We ran SCAN on Ba3S2Se (space group P-6m2) and found that its volume per atom is 34.1 Å³/atom.
We ran MACE-MPA-0 (machine-learned potential) on Al2As3Ga (space group I-4m2) and found that its volume per atom is 23.5 Å³/atom.